- bare Ru(0001), HfCl4 adsorbed on a full inhibitor layer of trimethoxy(propyl)silane (bound by Si(nPr)(OMe)3 → SiC6H15O3* + ½ H2; 1.9 per nm²), 1.57 nm² cell: transition-state theory on r²SCAN+rVV10 (remark: not checked against measurements; with estimated vibrations) activation energy of non-dissociative desorption at 250 °C (Arrhenius) 0.86 eV, log₁₀ of the Arrhenius prefactor for desorption of the intact molecule, in s⁻¹, at 250 °C 17.0, log10 of the molecular desorption rate constant in s⁻¹ at 150 °C 6.7, log10 of the molecular desorption rate constant in s⁻¹ at 250 °C 8.7, log10 of the molecular desorption rate constant in s⁻¹ at 350 °C 10.0
- In-Ga-Zn oxide (amorphous, 3:1:1 metal atomic ratio), O atom (bonded to 3 In and 1 Ga at 1.86 to 2.60 Å), quenched structure 3, no defects: HSE06 on r²SCAN geometries (remark: such values missed their lab check; a learned potential made the glass) C_Q(¹⁷O) -3.90 MHz